| compound | symmetry | experimental value | theory | remark | E_form [eV per atom] |
|---|---|---|---|---|---|
| Au-Cd-Bi compound Au₆CdBi | Pmm2, No. 25 | - | MS-PBEl | - | -0.04 |
| Pb₂SeTe | Imma, No. 74 | - | PET-OMAD-S (machine-learned potential) | - | -0.43 |
| Ti2N2S | P-3m1 | - | PBEsol | - | -1.50 |
| Zn₆MgSe₅Te₂ | R3m, No. 160 | - | PBEsol | - | -0.61 |
| Zn-Ni-Cu-Ga compound Zn₄NiCuGa₂ | P4/mmm, No. 123 | - | PBEsol | - | -0.03 |
| Zr-Ru compound Zr₄Ru | R3̄m, No. 166 | - | SCAN | - | -0.29 |
| AlSc4N5 | I4/m | - | PET-MAD-S 1.6 (machine-learned potential) | - | -2.01 |
| ZrW2AlC2 | P63/mmc | - | PBEsol | - | -0.39 |
| SbOCl₃ | C2/m, No. 12 | - | rev-vdW-DF2 | - | -0.91 |
| Tl₂Cu₂SiGeSe₈ | C2, No. 5 | - | SevenNet-0+D3(BJ) (machine-learned potential) | - | -0.25 |
| UPO | P4/nmm, No. 129 | - | PBEsol | - | -1.87 |
| Fr4AgBr3 | Cmmm | - | HSE06 | - | -1.36 |
| In₅P₂BiSb₂ | R3m, No. 160 | - | PBEsol | - | -0.04 |
| Mg-Pd-Zn compound Mg₃Pd₂Zn | Cmmm, No. 65 | - | r²SCAN | - | -0.53 |
| YAuGa | C2/m | - | PBEsol | - | -0.86 |
| Zr-Zn-Ga compound ZrZn₂Ga | P6₃/mmc, No. 194 | - | r2SCAN-L | doubtful: it includes the strain energy of another functional's geometry | -0.14 |
| CaOsF₆ (calcium osmium fluoride) | R3̄m, No. 166 | - | LDA | doubtful: it includes the strain energy of another functional's geometry | -2.58 |
| Pb2FeTaO6 | P4/mmm | - | r²SCAN | not the ground state | -2.04 |
| KSc2NbO6 | R3 | - | AM05 | doubtful: it includes the strain energy of another functional's geometry | -3.04 |
| TiMo5NiPt | Pmm2 | - | SevenNet-0 (machine-learned potential) | - | -0.28 |
| EuCuAs (europium copper arsenide) | I4₁md, No. 109 | - | r²SCAN | - | -0.98 |
| tetragonal Mo₂B | I4/mcm, No. 140 | formation enthalpy = -106.8 kJ/mol (tetragonal) | HSE06 | - | -0.34 |
| Ag₂InGaS₄ (silver indium gallium sulfide) | I4̄2m, No. 121 | - | PBEsol | - | -0.46 |
| HfWO₄ (hafnium tungsten oxide) | C2/m, No. 12 | - | r²SCAN | - | -2.75 |
| C₁₄N₂H₆TeSe | P1, No. 1 | - | LDA | doubtful: it includes the strain energy of another functional's geometry | 0.13 |
| Sc₅Sb₄S | I4/mmm, No. 139 | - | HSE06 | - | -1.28 |
| BaAg₂AlSe₄ (barium silver aluminum selenide) | I222, No. 23 | - | r2SCAN-L | - | -0.97 |
| BiCu₂SbS₂Cl₄ | Amm2, No. 38 | - | LDA | doubtful: it includes the strain energy of another functional's geometry | -0.72 |
| Ta-Ti compound TaTi₅ | P6/mmm, No. 191 | - | r2SCAN+rVV10 | doubtful: it includes the strain energy of another functional's geometry | 0.02 |
| YCuAl₄Ge₂ (yttrium copper aluminum germanide) | R3̄m, No. 166 | - | r2SCAN+SOC | - | -0.43 |
| Ca-Ni-Cd-Ga compound Ca₂NiCd₃Ga₄ | P4̄m2, No. 115 | - | OFR2 | doubtful: it includes the strain energy of another functional's geometry | -0.24 |
| cubic TaPb₂ScO₆ | Fm3̄m, No. 225 | - | MACE-MPA-0+D3(BJ) (machine-learned potential) | - | -2.57 |